DFT results

At the DFT (r2SCAN) level, YScPtGa (Amm2) shows a real permittivity ε′ at 633 nm of -5.3 and an imaginary part of the dielectric function at 633 nm of 18.